At the DD-RSH-CAM level, PdSeO4 in C2/c, No. 15 (+3.6% strain along [100], no Poisson relaxation) shows a calculated smallest valence-to-conduction band gap at the same k-point of 5.556 eV.
At the DFT-LDA level, Ca2YS3 in P-3m1, No. 164 (uniaxial strain ε = -1.5% along [0001]) shows a density of states within about 0.2 eV of the Fermi energy of 0.210 states/eV per atom, an energy difference ΔE with respect to the unstrained lattice of 1.465 meV atom⁻¹ and a uniaxial tensile stress (negative in compression) of -1.474 GPa.
At the r2SCAN meta-GGA level, Zr2Cd in P63/mmc, No. 194 shows a ρλ product along [001] of 8.415 10⁻¹⁶ Ω m².
According to r2SCAN meta-GGA, Cd3Zn2Se2Te3 in R3m (-1.5% biaxial strain in the (0001) plane) (remark: without LO-TO splitting) has a top zone-centre optical mode of 220 1/cm.
According to DFT (PBEsol), In3AlPNSb2 in Pm (remark: doubtful: the cell and its end members may not have kept one structure) has an excess enthalpy over a mechanical mixture of Pm In3AlP2Sb2 and Pm In3AlN2Sb2 of 78.70 meV atom⁻¹.
According to HSE06 hybrid DFT, MnIr2 in Cmmm, No. 65 (uniaxial strain ε = +3.6% along [010]) has an atomic volume of 14.4 A^3/atom.
According to DFT-LDA, CaRhF6 in R-3, No. 148 has a magnetic moment of 0.12 Bohr magnetons per atom.
According to SCAN, ordered PtS1.5Te0.5 in P3m1, No. 156 has a calculated electronic band gap of 0.00 eV.
At the r2SCAN meta-GGA level, In5AlSb6 in R3, No. 146 shows a frequency of the lowest Γ-point optical mode (negative values denote imaginary frequencies) of 33.73 1/cm.
According to DFT (PBEsol), ordered Hf0.5Zr0.5SnS4 in C2/m, No. 12 has a calculated electronic band gap of 0.32 eV.
At the r2SCAN meta-GGA level, antifluorite Mg2Ge in Fm-3m shows a Hill shear modulus of 50.09 GPa, a Young's modulus E in the Hill approximation of 116.0 GPa, an elastic tensor component C11 of 125.2 GPa, an elastic tensor component C12 of 22.30 GPa and an elastic tensor component C44 of 49.20 GPa. Experimentally, Mg2Ge (Fm-3m) has a shear modulus of 46.8 GPa (Voigt average from measured stiffnesses), a C11 of 117.9 GPa, a C12 of 23 GPa and a C44 of 47 GPa (single crystal, 298 K, adiabatic).
According to DFT (PBEsol), Cr3WSb8 in P422, No. 89 has a bulk modulus B of 95 GPa.